First-principles data

* Na2MgSi5O12 pyroxene: HSE06 clamped-ion dielectric permittivity ε(∞) 2.68, real part of the refractive index 1.64, Δn 0.014, sub-bandgap reflectance 0.059, electronic polarizability 17.5 Å³ per formula unit
* ZnAl2Te4 (I-4), holes: HSE06 + SOC Seebeck coefficient S at T = 600 K and doping concentration 1e+18 cm⁻³ 595 μV/K, Seebeck coefficient S at T = 600 K and doping concentration 1e+19 cm⁻³ 398 μV/K, Seebeck coefficient S at T = 600 K and doping concentration 1e+20 cm⁻³ 212 μV/K, Seebeck coefficient S at T = 600 K and doping concentration 1e+21 cm⁻³ 78 μV/K